* gas-phase silylation NbH3Cp2 + SiH4 → NbH3(SiH3)Cp + CpH: ωB97X-D3(BJ) Nb-Si distance (new bond in the first product) 2.50 Å, Nb-Si Mayer bond order (new bond in the first product) 0.96, Hirshfeld charge on the Nb in the first product 0.50 e, H-C distance (new bond in the second product) 1.11 Å, H-C Mayer bond order (new bond in the second product) 0.92